Simulation summary

Within r2SCAN, the stacking fault on the (0001) plane of vanadium disilicide (space group P6222, hexagonal) (with a shift of 1/6[2-1-10]) (remark: rough) is found to have an expansion normal to the fault of 0.08 Å. Within r2SCAN, the (11-20) prismatic stacking fault in zinc sulfide (space group P63mc, hexagonal) (with a shift of 1/2[1-101]) is found to have an expansion normal to the fault of 0.255 Å.